compound	symmetry	system	functional	remark	result
ordered W1.5Mo0.5Cr	P4/mmm	(101)-oriented surface, film 5.8 angstroms in thickness	r2SCAN+rVV10	-	density of states within about 0.2 eV of the Fermi level 0.823 states/eV per atom; spin polarisation near the Fermi level 11.17 %; largest spin moment on one atom 3.470 μB
Nb2Ru3Ti	P4/mmm	(110)-oriented surface, film 10.7 angstroms in thickness	DFT-PBEsol	-	density of states within about 0.2 eV of the Fermi level 0.928 states/eV per atom
FeIrRhSc	F-43m	-	DFT-PBEsol	-	density of states within about 0.2 eV of the Fermi level 0.663 states/eV per atom; mean Fermi velocity 2.699 10⁵ m/s; spin polarisation near the Fermi level -58.26 %; shear modulus (Hill average) 73.33 GPa; Young's modulus (Hill average) 195.8 GPa; elastic constant C11 262.7 GPa
Pt3W	P63/mmc	(0001)-oriented surface, film 9.2 angstroms in thickness	DFT (LDA)	-	density of states within about 0.2 eV of the Fermi level 0.595 states/eV per atom
CNb2Se2	R-3m	two-dimensional (2D) nanosheet, 3 layers thick	MGGAC	-	density of states within about 0.2 eV of the Fermi level 0.235 states/eV per atom
AgAlSr2	P21/m	(010)-oriented surface, film 7.0 angstroms in thickness	DFT-HSE06	-	density of states within about 0.2 eV of the Fermi level 0.516 states/eV per atom
AlCaGaZn2	Imm2	(100)-oriented surface, film 6.1 angstroms in thickness	vdW-DF-cx	-	density of states within about 0.2 eV of the Fermi level 0.564 states/eV per atom
InNiPdY	-	(110)-oriented film, ~9 Å thick, outermost In replaced by Sn	HISS+SOC	-	density of states within about 0.2 eV of the Fermi level 0.388 states/eV per atom
ordered Ta0.8Nb0.2W	P4/mmm	-	DFT-r2SCAN	-	density of states within about 0.2 eV of the Fermi level 0.693 states/eV per atom
ordered Mg2In2.5Ga0.5	-	(001)-oriented film, about 14 Å thick, orientation given in the ordered crystal's axes, with mercury in place of the outermost indium	DFT-HSE06	doubtful	density of states within about 0.2 eV of the Fermi level 0.370 states/eV per atom
TiRh3	-	(111) film, about 13 Å thick	DFT-HSE06	-	density of states within about 0.2 eV of the Fermi level 0.632 states/eV per atom
AlCoTi	Cmcm	(001)-oriented surface, film 10.0 angstroms in thickness	DFT (LDA)	-	density of states within about 0.2 eV of the Fermi level 0.931 states/eV per atom
Al3Ca3IrSi2	-	(10-10)-oriented film, about 12 Å thick, orientation given in the ordered crystal's axes, with barium in place of the outermost calcium	DFT (LDA)	-	density of states within about 0.2 eV of the Fermi level 0.623 states/eV per atom
LaAuAgGe2	I-4m2	(100) surface, 8.7 Å film	PBEsol+D3(BJ)	-	density of states within about 0.2 eV of the Fermi level 0.507 states/eV per atom
RhPd5	P4/mmm	(110) surface, 5.8 Å film	TASK	doubtful	density of states within about 0.2 eV of the Fermi level 1.996 states/eV per atom
Ag3Mg	P63/mmc	(0001)-oriented surface, film 7.1 angstroms in thickness	DFT-HSE06	-	density of states within about 0.2 eV of the Fermi level 0.357 states/eV per atom
Ca2GaPd2	C2/c	-	rev-vdW-DF2	-	density of states within about 0.2 eV of the Fermi level 0.359 states/eV per atom
Ag2GaSiSr	-	(100)-oriented film, about 9 Å thick, orientation given in the ordered crystal's axes, with palladium in place of the outermost silver	DFT-PBEsol	-	density of states within about 0.2 eV of the Fermi level 0.480 states/eV per atom
GaRhZr4	I422	(100)-oriented surface, film 13.3 angstroms in thickness	r2SCAN+D3(BJ)+SOC	-	density of states within about 0.2 eV of the Fermi level 0.929 states/eV per atom
AuCu5Pt6	Immm	(010)-oriented surface, film 10.9 angstroms in thickness	DFT-PBEsol	-	density of states within about 0.2 eV of the Fermi level 1.068 states/eV per atom
CGe2	I41/amd	(110)-oriented surface, film 7.4 angstroms in thickness	DFT-PBEsol	-	density of states within about 0.2 eV of the Fermi level 0.427 states/eV per atom
CaGe2IrMn	I-4m2	(100)-oriented surface, film 4.0 angstroms in thickness	rVV10	-	density of states within about 0.2 eV of the Fermi level 0.696 states/eV per atom; spin polarisation near the Fermi level -3.93 %; largest spin moment on one atom 3.556 μB
Mn3Ga2Al	Cmmm	(100) surface, 7.6 Å film	DFT-r2SCAN	doubtful	density of states within about 0.2 eV of the Fermi level 0.567 states/eV per atom; spin polarisation near the Fermi level -26.29 %
CoNi2Ru3	Cm	-	DFT-PBEsol	-	density of states within about 0.2 eV of the Fermi level 1.082 states/eV per atom; shear modulus (Hill average) 160.0 GPa; Young's modulus (Hill average) 406.7 GPa; Poisson's ratio (Hill average) 0.271; longitudinal speed of sound in a polycrystal 6.746 km/s; transverse speed of sound in a polycrystal 3.781 km/s
AuCu2La	R3m	(11-20)-oriented surface, film 8.6 angstroms in thickness	optPBE-vdW	-	density of states within about 0.2 eV of the Fermi level 0.611 states/eV per atom
V2Ga	-	(110) film, about 11 Å thick, with Ge for the outermost Ga	DFT-r2SCAN	-	density of states within about 0.2 eV of the Fermi level 0.685 states/eV per atom; spin polarisation near the Fermi level 16.40 %; largest spin moment on one atom 1.521 μB
Mn2CoNi	I-4m2	-	DFT-HSE06	-	density of states within about 0.2 eV of the Fermi level 0.360 states/eV per atom; spin polarisation near the Fermi level -42.73 %; largest spin moment on one atom 3.788 μB
NiTi3	Cmcm	-	HSE12s	-	density of states within about 0.2 eV of the Fermi level 0.558 states/eV per atom
Ca2Au3Al4Si2	Cmmm	(110) surface, 8.1 Å film	DFT-r2SCAN	-	density of states within about 0.2 eV of the Fermi level 0.392 states/eV per atom
Si4TiV	C2/m	(001)-oriented surface, film 14.2 angstroms in thickness	DFT (LDA)	-	density of states within about 0.2 eV of the Fermi level 0.422 states/eV per atom
Al3PtRu2	Cmmm	(010)-oriented surface, film 12.6 angstroms in thickness	r2SCAN+D3(BJ)	-	density of states within about 0.2 eV of the Fermi level 0.340 states/eV per atom
Hf5N5Ti	C2/m	(100)-oriented surface, film 9.4 angstroms in thickness	HSEsol	-	density of states within about 0.2 eV of the Fermi level 0.351 states/eV per atom